[r²SCAN+rVV10] KCdPdCl6 (C2): conduction-band effective mass = 17.00 m0
[r²SCAN+U] Cu3TiO4 (P21/c, No. 14): conduction-band effective mass = 7.20 m0
[DFT (r2SCAN)] BaNb(PO4)2 (C2/m, No. 12): conduction-band effective mass = 7.30 m0
[r²SCAN+rVV10] RbBrCl2 (R-3m, No. 166): conduction-band effective mass = 1.30 m0
[DFT (r2SCAN)] Ba4Ta2O9 (P-3c1, No. 165): conduction-band effective mass = 1.40 m0
[r²SCAN+rVV10] Rb2K3InI6 (C2/m, No. 12): conduction-band effective mass = 0.76 m0
[DFT (r2SCAN)] Rb3K2ReO6 (C2/m, No. 12): conduction-band effective mass = 1.60 m0
[DFT (r2SCAN)] CaAl2O(BO3)2 (R32, No. 155): conduction-band effective mass = 0.55 m0
[DFT (r2SCAN)] SrY2S4 (I-42d, No. 122): conduction-band effective mass = 1.20 m0
[DFT (r2SCAN)] CsZn4(BO3)3 (P2/c): conduction-band effective mass = 0.47 m0
[r²SCAN+rVV10] Na6SrI8 (Fm-3m): conduction-band effective mass = 0.29 m0
[DFT (r2SCAN)] TlNbV2O8 (Pnma, No. 62): conduction-band effective mass = 2.50 m0
[r²SCAN+rVV10] MgTeO3·6H2O (R3, No. 146): conduction-band effective mass = 2.10 m0
[DFT (r2SCAN)] TiS2 (I4/m, No. 87): conduction-band effective mass = 0.80 m0; vs measured: TiS2 (C6, P-3m1): electron mass 1.5 m_e (single crystal, 9e+20 carriers per cm³, 298 K, n-type, Ti-rich)
[r²SCAN+rVV10] C6H7NO3S (Pca21, No. 29): conduction-band effective mass = 4.70 m0
[r²SCAN+rVV10] Tl2CaGeBr6 (R3, No. 146): conduction-band effective mass = 1.00 m0
[r²SCAN+rVV10] C16H12N2S2 (P21/m): conduction-band effective mass = 3.50 m0
[DFT (r2SCAN)] Cs3Cr2O8H (C2/m, No. 12): conduction-band effective mass = 4.20 m0
[r²SCAN+U] CsV4Se8O24Cl (I4): conduction-band effective mass = 4.90 m0
[DFT (r2SCAN)] Li6RuH8 (Fm-3m, No. 225): conduction-band effective mass = 0.50 m0
[DFT (r2SCAN)] RbPmF4 (Pnma, No. 62): conduction-band effective mass = 0.64 m0
[r²SCAN+rVV10] C19H11Cl2MnN3 (P-1, No. 2): conduction-band effective mass = 2.90 m0
[r²SCAN+U] CsLiUBr6 (P-31c, No. 163): conduction-band effective mass = 27.00 m0
[r²SCAN+rVV10] C14H12Cl6Si2 (P-1): conduction-band effective mass = 2.90 m0
[DFT (r2SCAN)] LaVN3 (P1, No. 1): conduction-band effective mass = 1.90 m0
[r²SCAN+rVV10] SrCd2Sb2 (P-3m1): conduction-band effective mass = 0.14 m0
[DFT (r2SCAN)] RuPS (P21, No. 4): conduction-band effective mass = 1.80 m0
[r²SCAN+rVV10] C28H22Cl2N4O8Re2 (P-1): conduction-band effective mass = 44.00 m0
[r²SCAN+U+rVV10] VOBrCl (C2, No. 5): conduction-band effective mass = 2.10 m0
[DFT (r2SCAN)] Cs2TlAl3F12 (R-3m): conduction-band effective mass = 1.90 m0
[DFT (r2SCAN)] SrSnF4 (P4/mmm, No. 123): conduction-band effective mass = 0.52 m0
[DFT (r2SCAN)] Sc2Pd2BiSb (Pm): conduction-band effective mass = 0.72 m0